When a Ga atom (bonded to 4 O; 3.27 Å from the defect) at an O vacancy holding one H (charge +1; as H on metal; the missing O was bonded to 3 Ga; nearest metals Ga at 2.0 Å, Ga at 2.0 Å, Ga at 2.2 Å, Ga at 3.1 Å and Ga at 3.3 Å) in non-crystalline Ga2O3 is calculated with HSE06 on r2SCAN geometries (remark: such values missed their lab check; a learned potential made the glass), the quadrupole coupling C_Q of ⁷¹Ga is 17.1 MHz.

When a Ga atom (bonded to 5 O; 2.77 Å from the defect) at an O vacancy holding one H (charge -1; as H on metal; the missing O was bonded to 3 In and 1 Ga; nearest metals Ga at 1.7 Å, In at 1.9 Å, In at 2.4 Å, In at 2.5 Å and In at 3.6 Å) in amorphous ternary oxide containing indium and gallium in a mole ratio of 3 to 1 is calculated with LAK on r2SCAN geometries (remark: such values missed their lab check; a learned potential made the glass; it may ionize in a larger cell; metals trap two of the electrons, and in HSE06 such forms are almost never as stable as charge +1), the quadrupole coupling C_Q of ⁷¹Ga is 6.2 MHz.

We ran HSE06 on r2SCAN geometries on a Ga atom (bonded to 4 O; 3.70 Å from the defect) at an O vacancy holding one H (charge +1; as H on metal; the missing O was bonded to 3 Ga; nearest metals Ga at 1.7 Å, Ga at 1.9 Å, Ga at 2.2 Å, In at 3.2 Å and Ga at 3.7 Å) in amorphous ternary oxide containing indium and gallium in a mole ratio of 1 to 2 (remark: such values missed their lab check; a learned potential made the glass; includes a lasting rearrangement of the glass) and found that its quadrupole coupling C_Q of ⁷¹Ga is -19.4 MHz.

We ran LAK on r2SCAN geometries on a Ga atom (bonded to 4 O; to 5 O without the defect; 2.26 Å from the defect) at an O vacancy holding two H (charge +2; as one H on metal and a hydroxyl; the missing O was bonded to 3 Ga; nearest metals Ga at 1.9 Å, Ga at 2.2 Å, Ga at 2.3 Å, In at 3.5 Å and Ga at 3.7 Å) in amorphous ternary oxide containing indium and gallium in a mole ratio of 1 to 5 (remark: such values missed their lab check; a learned potential made the glass; the sign means little, as η is near 1) and found that its quadrupole coupling C_Q of ⁷¹Ga is 18.7 MHz.

When a Ga atom (bonded to 4 O; 3.59 Å from the defect) at an O vacancy (charge +2; the missing O was bonded to 2 In, 1 Ga and 1 Zn; nearest metals In at 2.3 Å, In at 2.3 Å, Ga at 2.3 Å, Zn at 2.4 Å and Ga at 3.6 Å) in a-InGaZnO (In:Ga:Zn = 3:2:1) is calculated with HSE06 on r2SCAN geometries (remark: such values missed their lab check; a learned potential made the glass; includes a lasting rearrangement of the glass; the sign means little, as η is near 1), the quadrupole coupling C_Q of ⁷¹Ga is -16.9 MHz.

We ran LAK on r2SCAN geometries on a Ga atom (bonded to 4 O; to 5 O without the defect; 2.50 Å from the defect) at an O vacancy (charge +2; the missing O was bonded to 2 Ga and 1 Zn; nearest metals Zn at 1.9 Å, Ga at 2.5 Å, Ga at 2.8 Å, Ga at 2.8 Å and Ga at 3.2 Å) in amorphous ternary oxide containing gallium and zinc in a mole ratio of 2 to 1 (remark: such values missed their lab check; a learned potential made the glass; the sign means little, as η is near 1) and found that its quadrupole coupling C_Q of ⁷¹Ga is 6.1 MHz.

When a Ga atom (bonded to 4 O; 3.05 Å from the defect) at an O vacancy with one H 3.9 Å away (charge -1; as H on metal; the missing O was bonded to 1 Ga and 3 Zn; the metals nearest to the vacant site are Zn at 1.5 Å, Zn at 1.6 Å, Zn at 1.8 Å, Zn at 2.0 Å and Zn at 3.3 Å) in amorphous ternary oxide containing gallium and zinc in a mole ratio of 1 to 2 is calculated with HSE06 on r2SCAN geometries (remark: such values missed their lab check; a learned potential made the glass; metals trap two of the electrons, and in HSE06 such forms are almost never as stable as charge +1), the quadrupole coupling C_Q of ⁷¹Ga is 18.1 MHz.

When a Ga atom (bonded to 4 O; 3.12 Å from the defect) at interstitial H (charge -1; as H on metal; nearest metals Zn at 1.6 Å, In at 2.2 Å, Zn at 2.6 Å, Ga at 2.7 Å and Ga at 3.1 Å) in amorphous In-Ga-Zn oxide (In:Ga:Zn = 1:3:6) is calculated with LAK on r2SCAN geometries (remark: such values missed their lab check; a learned potential made the glass; usually not the lowest form at this charge; includes a lasting rearrangement of the glass), the quadrupole coupling C_Q of ⁷¹Ga is -12.5 MHz.

We ran r2SCAN with semicore states on a Ga atom (bonded to 4 O at 1.80 to 1.87 Å) (the lower in coupling of 2 such) in amorphous ternary oxide containing gallium and zinc in a mole ratio of 5 to 1 (defect-free, quenched sample 3) (remark: such values missed their lab check; a learned potential made the glass) and found that its quadrupole coupling C_Q of ⁷¹Ga is -13.5 MHz.

We ran r2SCAN on a Ga atom (bonded to 5 O; 3.86 Å from the defect) at an O vacancy (charge +2; the missing O was bonded to 2 Ga and 1 Zn; nearest metals Zn at 1.8 Å, Ga at 2.0 Å, Ga at 2.4 Å, Ga at 3.0 Å and Zn at 3.2 Å) in amorphous ternary oxide containing gallium and zinc in a mole ratio of 1 to 1 (remark: such values missed their lab check; a learned potential made the glass) and found that its quadrupole coupling C_Q of ⁷¹Ga is 17.8 MHz and its field-gradient asymmetry η is 0.27.

We ran r2SCAN with semicore states on a Ga atom (bonded to 4 O at 1.82 to 1.91 Å) in a-InGaZnO (In:Ga:Zn = 5:1:6) (defect-free, quenched sample 7) (remark: such values missed their lab check; a learned potential made the glass) and found that its quadrupole coupling C_Q of ⁷¹Ga is -17.5 MHz.

When a Ga atom (with a share of the trapped electrons; neighbours O at 1.85, 1.93 and 1.96 Å; nearest metal Ga at 2.58 Å; 1.58 Å from the defect) at an O vacancy holding one H (charge -1; as H on metal; the missing O was bonded to 2 Ga and 1 Zn; nearest metals Ga at 1.4 Å, Ga at 1.6 Å, Zn at 1.7 Å, Zn at 3.2 Å and Zn at 3.3 Å) in amorphous Ga-Zn oxide (Ga:Zn = 1:5) is calculated with r2SCAN (remark: such values missed their lab check; a learned potential made the glass; it may ionize in a larger cell; metals trap two of the electrons, and in HSE06 such forms are almost never as stable as charge +1), the quadrupole coupling C_Q of ⁷¹Ga is -28.2 MHz and the field-gradient asymmetry η is 0.34.

When a Ga atom (bonded to 5 O; 3.81 Å from the defect) at an O vacancy holding one H (charge -1; as H on metal; the missing O was bonded to 1 In, 1 Ga and 1 Zn; nearest metals Zn at 1.5 Å, Ga at 1.8 Å, In at 2.0 Å, Ga at 2.7 Å and Zn at 3.5 Å) in a-InGaZnO (In:Ga:Zn = 2:1:1) is calculated with HSE06 on r2SCAN geometries (remark: such values missed their lab check; a learned potential made the glass; the structure isn't a minimum in HSE06; it may ionize in a larger cell; metals trap two of the electrons, and in HSE06 such forms are almost never as stable as charge +1), the quadrupole coupling C_Q of ⁷¹Ga is -8.7 MHz.

We ran HSE06 on r2SCAN geometries on a Ga atom (neighbours O at 1.81, 1.81, 1.86 and 1.88 Å; nearest metal Zn at 2.79 Å; 2.4 Å from the defect) at interstitial H (charge +1; as a hydroxyl; nearest metals Ga at 2.4 Å, In at 2.6 Å, Zn at 2.7 Å, Ga at 2.9 Å and Zn at 3.4 Å) in amorphous InGaZnO4 of low density (5.24 g/cm³) (remark: such values missed their lab check; a learned potential made the glass) and found that its quadrupole coupling C_Q of ⁷¹Ga is 10.5 MHz and its field-gradient asymmetry η is 0.85.

We ran LAK on r2SCAN geometries on a Ga atom (bonded to 5 O; to 4 O without the defect; 3.35 Å from the defect) at an O vacancy holding two H (charge 0; as two H on metals; the missing O was bonded to 1 Ga and 3 Zn; nearest metals Zn at 1.7 Å, Zn at 2.0 Å, Ga at 2.3 Å, Zn at 2.9 Å and Ga at 3.2 Å) in a-InGaZnO (In:Ga:Zn = 1:3:2) (remark: such values missed their lab check; a learned potential made the glass) and found that its quadrupole coupling C_Q of ⁷¹Ga is 21.5 MHz.

We ran HSE06 on r2SCAN geometries on a Ga atom (with a share of the trapped electrons; neighbours O at 1.90, 1.96, 2.02 and 2.07 Å; nearest metal In at 2.71 Å; 4.5 Å from the defect) at interstitial H (charge -1; as a hydroxyl; nearest metals Ga at 2.3 Å, Ga at 2.4 Å, In at 2.6 Å, In at 2.8 Å and Ga at 3.0 Å) in amorphous ternary oxide containing indium and gallium in a mole ratio of 2 to 1 (remark: such values missed their lab check; a learned potential made the glass; it may ionize in a larger cell; metals trap two of the electrons, and in HSE06 such forms are almost never as stable as charge +1; includes a lasting rearrangement of the glass) and found that its quadrupole coupling C_Q of ⁷¹Ga is 6.0 MHz and its field-gradient asymmetry η is 0.16.

We ran HSE06 on r2SCAN geometries on a Ga atom (bonded to 4 O; 2.77 Å from the defect) at an O vacancy holding one H (charge +1; as H on metal; the missing O was bonded to 1 In and 2 Ga; nearest metals Ga at 1.9 Å, In at 2.2 Å, Ga at 2.4 Å, Ga at 2.9 Å and Ga at 3.5 Å) in amorphous ternary oxide containing indium and gallium in a mole ratio of 1 to 1 (remark: such values missed their lab check; a learned potential made the glass) and found that its quadrupole coupling C_Q of ⁷¹Ga is -6.9 MHz.

When a Ga atom (bonded to 5 O; 2.58 Å from the defect) at an O vacancy (charge 0; the missing O was bonded to 2 In and 2 Ga; nearest metals Ga at 1.7 Å, In at 1.9 Å, Ga at 2.6 Å, In at 2.7 Å and Ga at 3.6 Å) in a-InGaZnO (In:Ga:Zn = 2:3:1) is calculated with HSE06 on r2SCAN geometries (remark: such values missed their lab check; a learned potential made the glass), the quadrupole coupling C_Q of ⁷¹Ga is 25.0 MHz.

We ran LAK on r2SCAN geometries on a Ga atom (bonded to 5 O; 3.31 Å from the defect) at interstitial H (charge -1; as a hydroxyl; nearest metals Zn at 2.7 Å, In at 2.7 Å, In at 3.1 Å, Zn at 3.2 Å and Ga at 3.3 Å) in a-InGaZnO (In:Ga:Zn = 1:4:1) (remark: such values missed their lab check; a learned potential made the glass; metals trap two of the electrons, and in HSE06 such forms are almost never as stable as charge +1) and found that its quadrupole coupling C_Q of ⁷¹Ga is 9.5 MHz.

When a Ga atom (bonded to 4 O; 3.51 Å from the defect) at an O vacancy (charge +2; the missing O was bonded to 2 In, 1 Ga and 1 Zn; nearest metals Ga at 1.6 Å, Zn at 1.9 Å, In at 2.5 Å, In at 2.7 Å and In at 3.3 Å) in amorphous In-Ga-Zn oxide (In:Ga:Zn = 2:1:2) is calculated with r2SCAN (remark: such values missed their lab check; a learned potential made the glass; includes a lasting rearrangement of the glass), the quadrupole coupling C_Q of ⁷¹Ga is -8.8 MHz and the field-gradient asymmetry η is 0.70.

We ran LAK on r2SCAN geometries on a Ga atom (bonded to 4 O; 3.68 Å from the defect) at interstitial H (charge +1; as a hydroxyl; nearest metals In at 2.5 Å, In at 2.7 Å, In at 2.8 Å, Zn at 2.9 Å and Zn at 3.1 Å) in amorphous In-Ga-Zn oxide (In:Ga:Zn = 2:1:3) (remark: such values missed their lab check; a learned potential made the glass; the sign means little, as η is near 1) and found that its quadrupole coupling C_Q of ⁷¹Ga is 11.8 MHz.

We ran LAK on r2SCAN geometries on a Ga atom (bonded to 4 O; 2.99 Å from the defect) at an O vacancy holding one H (charge +1; as H on metal; the missing O was bonded to 2 In, 1 Ga and 1 Zn; nearest metals Ga at 1.7 Å, In at 2.2 Å, In at 2.3 Å, Zn at 2.7 Å and Ga at 3.2 Å) in a-InGaZnO (In:Ga:Zn = 3:1:1) (remark: such values missed their lab check; a learned potential made the glass; includes a lasting rearrangement of the glass; the sign means little, as η is near 1) and found that its quadrupole coupling C_Q of ⁷¹Ga is 14.6 MHz.

When a Ga atom (bonded to 5 O; 3.73 Å from the defect) at an O vacancy holding two H (charge +2; as one H on metal and a hydroxyl; the missing O was bonded to 2 In and 2 Zn; nearest metals In at 1.9 Å, Zn at 2.1 Å, Zn at 2.2 Å, In at 2.6 Å and Zn at 3.7 Å) in a-InGaZnO (In:Ga:Zn = 5:1:3) is calculated with r2SCAN (remark: such values missed their lab check; a learned potential made the glass; the sign means little, as η is near 1), the quadrupole coupling C_Q of ⁷¹Ga is -9.5 MHz and the field-gradient asymmetry η is 0.91.

We ran r2SCAN on a Ga atom (bonded to 4 O; 3.61 Å from the defect) at an O vacancy (charge 0; the missing O was bonded to 1 In and 2 Zn; nearest metals Zn at 1.9 Å, Zn at 2.0 Å, Ga at 2.7 Å, In at 2.7 Å and Zn at 3.5 Å) in a-InGaZnO (In:Ga:Zn = 1:1:2) (remark: such values missed their lab check; a learned potential made the glass) and found that its quadrupole coupling C_Q of ⁷¹Ga is 9.7 MHz and its field-gradient asymmetry η is 0.78.